Calculated properties

Compound, System, Theory, Remark, Result
"tetragonal (P42/nmc) phase of ZrO2 doped with Sm on 18.8% of cation sites, with 4.69% of the O sites vacant for charge compensation", "unstressed, disorder represented by a single Zr26Sm6O61 quasirandom cell", GGA-PBEsol, "not checked against measurements; the tetragonal cell is distorted, and is tetragonal only on average; the cell is held, and may deform if free; nearer to cubic than to tetragonal", mean optical permittivity 5.36
AlN, substitutional As impurity at the Al site (AsAl), r2SCAN with HSE06 band edges, the host's gap may be too narrow, transition level above valence band (+2/0) 3.27 eV; transition level below conduction band (+2/0) 2.33 eV